Computed values

SiC (space group P63mc), interstitial Al at the C core of the basal 30° Shockley partial, 4H polytype, Burgers vector 1/3⟨1-100⟩, line along ⟨11-20⟩, glide plane (0001), core structure: glide set, with its core atoms paired along the line, one defect per 12.3 Å of line / r2SCAN meta-GGA / shortest interatomic distance from Al in the bulk crystal (charge state +3): 1.89 Å / Löwdin partial charge of Al in the bulk for the +3 charge state: 0.89 e
cadmium telluride (space group F-43m), Al substituting for Cd at the Te core of a 30° Shockley partial, Burgers vector 1/6⟨112⟩, line along ⟨110⟩, glide plane (111), lowest core structure found, one defect per 18.5 Å of line / r2SCAN meta-GGA / shortest interatomic distance from Al in the bulk crystal (charge state +1): 2.66 Å / Löwdin partial charge of Al in the bulk for the +1 charge state: 0.26 e